Computed values

compound  symmetry  method  remark  formation energy [eV/atom]  measured
LaPt2Ge2  P4/nmm  PET-OMAD-S (machine-learned potential)  -  -1.0  -
La2Y3ScS9  P3m1  MS1  doubtful: it includes the strain energy of another functional's geometry  -2.1  -
TiNi2Zn  P4/mmm, No. 123  HSE06  -  -0.3  -
ordered Sr0.25Ca0.75Au  P3m1, No. 156  BLYP  doubtful: it includes the strain energy of another functional's geometry  -0.8  -
WO3  P6/mmm  PBEsol  -  -1.9  WO3 (α): formation enthalpy -842.9 kJ/mol (298 K)
Lu2S2Te  Immm, No. 71  rSCAN  doubtful: it includes the strain energy of another functional's geometry  -2.1  -
Rh3NiAl6  Amm2, No. 38  HSE06  doubtful: it includes the strain energy of another functional's geometry  -0.9  -
ordered InAs0.5P0.5  Imm2, No. 44  PET-OMAD-S (machine-learned potential)  -  0.0  -